A15 IrTi3, Ta on the Ti site (Ta_Ti), sublattice concentration 1/24
functional: DFT-HSE06
remark: doubtful: the cells may differ in a second way, such as a distortion that only some of them made, so their differences needn't come from the stated change
DOS near E_F (about ±0.4 eV): 0.777 states/eV per atom

Pd2Mg4Ca (#136)
functional: DFT (LDA)
DOS near E_F (about ±0.4 eV): 0.432 states/eV per atom

Sn2Ni4Ca (#140), Bi on the Sn site (Bi_Sn), sublattice concentration 1/8
functional: rev-vdW-DF2
DOS near E_F (about ±0.4 eV): 0.667 states/eV per atom

TaSi7C8 (#8), neutral antisite Si on the C sublattice (Si_C) (site 2 of 8), simulation box of 32 atoms
functional: GFN1-xTB (tight binding)
DOS near E_F (about ±0.4 eV): 0.133 states/eV per atom

BaPd6Sb4 (P-6m2)
functional: r2SCAN+D3(BJ)-ATM
DOS near E_F (about ±0.4 eV): 0.456 states/eV per atom

BiCu2La3O8 (#99), Au on the Cu site (Au_Cu) (site 1 of 2), sublattice concentration 1/4
functional: DFT-PBEsol
DOS near E_F (about ±0.4 eV): 0.133 states/eV per atom
total spin moment per cell: 0.000 μ_B
largest atomic spin magnetic moment: 0.000 μ_B

Rh3Ti2Mg (#123), neutral Mg vacancy defect (Vac_Mg), simulation box of 24 atoms
functional: r2SCAN+SOC
DOS near E_F (about ±0.4 eV): 0.636 states/eV per atom

AlCo2Si2 (#164), Sn on the Al site (Sn_Al), sublattice concentration 1/9
functional: HSE12
DOS near E_F (about ±0.4 eV): 0.204 states/eV per atom

Ga4V2Sc (#139), neutral antisite Sc on the vanadium sublattice (Sc_V), simulation box of 28 atoms
functional: DFT-r2SCAN
remark: doubtful: the cells may be in different spin or electronic states, so their differences needn't come from the stated change
DOS near E_F (about ±0.4 eV): 0.411 states/eV per atom
electron spin polarization in an energy window around E_F: -6.17 %
total spin moment per cell: 1.436 μ_B
largest atomic spin magnetic moment: 1.710 μ_B

MgSc2Ni (P4/mmm), neutral Sc-on-Ni antisite, 32-atom cell
functional: r2SCAN+rVV10
DOS near E_F (about ±0.4 eV): 0.773 states/eV per atom

SnV4Ta3 (#123), neutral Ta vacancy defect (Va_Ta) (site 3 of 3), simulation box of 32 atoms
functional: DFT-r2SCAN
DOS near E_F (about ±0.4 eV): 1.120 states/eV per atom

Al3NiPtRu (#99), neutral Ni vacancy defect (Vac_Ni), simulation box of 24 atoms
functional: DFT-r2SCAN
DOS near E_F (about ±0.4 eV): 0.310 states/eV per atom